Calculated properties

In4TeSe2S (space group P3m1), P3m1-type order, 12% pairs of dissimilar atoms by LDA (remark: doubtful: it includes the strain energy of another functional's geometry) -> E_form -0.43 eV/atom
CoPtPdRu (space group Pmmm) by PBE -> E_form 0.15 eV/atom